Simulation summary

## Rb2MgCdF6 (space group Fm-3m), Zn substituting for Cd, 1 in 4
DFT (r2SCAN) results
substitution energy E_sub: -0.26 eV